Crystal, Space group, System, Theory, Remark, Result
Al2Ti8C3N3, P3m1, -, PBE, -, density of states within about 0.4 eV of the Fermi level 0.436 states/eV per atom
Al4In2N5P, P3m1, "biaxial ε_∥ = +1%, (0001) plane", LDA, -, density of states within about 0.4 eV of the Fermi level 0.042 states/eV per atom
SnTiS4, P2/m, -, PBE, -, density of states within about 0.4 eV of the Fermi level 0.210 states/eV per atom
W3HfC2, P63/mmc, "biaxial ε_∥ = +1%, (0001) plane", PBEsol, -, "density of states within about 0.4 eV of the Fermi level 0.746 states/eV per atom; energy relative to the unstrained cell 3.225 meV/atom; mean in-plane stress, positive in tension 4.112 GPa"
CrTi2N3, C2/c, -, PBEsol, -, density of states within about 0.4 eV of the Fermi level 0.479 states/eV per atom; spin polarisation near the Fermi level 3.05 %; highest zone-centre vibration of the computed cell 629.1 cm⁻¹; largest spin moment on one atom 1.664 μB; energy relative to the C2/m order 1.198 meV/atom
CoIrNi, P3m1, "[0001], [11-20] shear strain component = +4.5%", PBEsol, doubtful, density of states within about 0.4 eV of the Fermi level 1.410 states/eV per atom; largest spin moment on one atom 1.609 μB; energy relative to the unstrained cell 9.191 meV/atom; shear stress 5.431 GPa
LiNa2Se3, Cmcm, same cell size and shape as Na2LiS3, PBEsol+D3(BJ), -, density of states within about 0.4 eV of the Fermi level 0.257 states/eV per atom
Hf4S3SeTe4, P3m1, -, PBE, -, density of states within about 0.4 eV of the Fermi level 0.191 states/eV per atom